Computed values

| formula | system | functional | remark | E_min for He ions to deliver the threshold recoil [eV] | E_min for Ne ions to deliver the threshold recoil [eV] | E_min for Ar ions to deliver the threshold recoil [eV] | E_min for Kr ions to deliver the threshold recoil [eV] | E_min for Xe ions to deliver the threshold recoil [eV] | min. e-beam energy for threshold recoil [keV] |
|---|---|---|---|---|---|---|---|---|---|
| Si(100)(2×1) with H–Si–Si–H dimers after replacement of H by Br to a coverage of 5.1 × 10¹⁴ atoms/cm² | recoil ejection of Br from the surface, kick along the outward normal to the Br atom, which has 1 Br-Si bond to the surface and is outermost, 1.18 nm² cell at 0 K | r²SCAN molecular dynamics | this method missed its lab check on differences between elements' cohesive energies; from the kinematics of one elastic head-on hit from behind, so not a sputtering threshold | 26.4 | 7.46 | 5.41 | 4.81 | 5.11 | 152 |